- Ca₅Pd₄Ag (P4/mmm), (101) slab, slab thickness = 10.3 Å: HISS theoretical bandgap 0.00 eV
- BaRuPtO6 (P312), (11-20) surface, 7.9 Å film: DFT-HSE06 theoretical bandgap 1.42 eV
- AgAl (Fd-3m): DFT-HSE06 theoretical bandgap 0.00 eV
- Fr2PdBr6 (Fm-3m), (111) surface, 18.6 Å film: DFT-HSE06 theoretical bandgap 2.00 eV
- TiAg2Cu3Al4 (Cm), (010) surface, 8.3 Å film: WC theoretical bandgap 0.00 eV
- GeSi₃ (Pmmn), (100) slab, H-passivated thin film, t = 11.7 Å: HISS theoretical bandgap 1.89 eV
- Ga₂PSb (Cm), (010) slab, slab thickness = 10.2 Å: DFT-r2SCAN theoretical bandgap 1.00 eV
- MgPt₂Si₂ (C2/m), (010) slab, slab thickness = 13.7 Å: DFT-PBEsol theoretical bandgap 0.00 eV